- TiO2 (anatase) (001) surface, clean before treatment, with O loss of 5.5 atoms/nm² compensated by 2 F per lost O, surface area of 1.28 nm² per cell: r²SCAN+rVV10 (remark: the starting surface has a lower form) number of broken back bonds in the cell 0
- initially bare GaAs(110), after adsorbing 4.4 Br per nm², 1.35 nm² cell: r²SCAN+rVV10 (remark: a rebuilt layer, which a real surface needn't reach) number of broken back bonds in the cell 3
- α-quartz SiO2(10-10) with 7.6 vicinal silanols per nm², after replacing 7.6 OH per nm² by F, surface area of 1.31 nm² per cell: r²SCAN+rVV10 number of broken back bonds in the cell 0
- Br-covered (0.6 per nm²) rearranged C54-TiSi2(001), starting from the bare surface, surface area of 1.57 nm² per cell: r²SCAN+rVV10 (remark: a rebuilt layer, which a real surface needn't reach) number of broken back bonds in the cell 5